Task: estimate the HSE06 result for a substitutional Ti impurity at the Si site in 4H-SiC (4H polytype, charge -1, spin 1/2, on the quasi-cubic site of Si, about C1 symmetry, nucleus: Ti with 4 C at 2.02 to 2.12 Å, part of the defect and with the most spin) (remark: transition-metal guests' couplings missed their lab check; not fully relaxed; sensitive to the k-mesh; much of the isotropic part may be the PAW potential's error; the orbital term is left out, and may be large).
Answer: principal ⁴⁷Ti hyperfine value (smallest in size) 10.4 MHz, principal ⁴⁷Ti hyperfine value (middle in size) 20.8 MHz, principal ⁴⁷Ti hyperfine value (largest in size) 55.6 MHz and core-polarization part of the isotropic ⁴⁷Ti hyperfine coupling 48.6 MHz

Q: What does HSE06 give for a substitutional N impurity at the O site in anatase TiO2 [I41/amd] (charge 0, spin 1/2, about C2v symmetry, nucleus: Ti with 5 O at 1.92 to 2.00 Å and 1 N at 1.98 Å, 1.98 Å from the atom with the most spin, mean of 2 alike) (remark: this charge is never the stable one)?
A: The principal ⁴⁷Ti hyperfine value (smallest in size) is 3.77 MHz, the principal ⁴⁷Ti hyperfine value (middle in size) is 4.02 MHz, the principal ⁴⁷Ti hyperfine value (largest in size) is 4.54 MHz and the core-polarization part of the isotropic ⁴⁷Ti hyperfine coupling is -1.38 MHz.

Task: estimate the HSE06 result for a substitutional Ti impurity at the Si site neighboring a vacancy on the N sublattice in β-Si3N4 (charge -3, spin 1, on the N site with 3 Si at a mean 1.74 Å, about Cs symmetry, nucleus: Ti with 3 N at 2.02 to 2.11 Å and 2 Si at 2.48 Å, part of the defect and with the most spin) (remark: transition-metal guests' couplings missed their lab check; the ground state is unsure; much of the isotropic part may be the PAW potential's error; the orbital term is left out, and may be large).
Answer: principal ⁴⁷Ti hyperfine value (smallest in size) 5.73 MHz, principal ⁴⁷Ti hyperfine value (middle in size) 15.6 MHz, principal ⁴⁷Ti hyperfine value (largest in size) 23.8 MHz and core-polarization part of the isotropic ⁴⁷Ti hyperfine coupling 32.1 MHz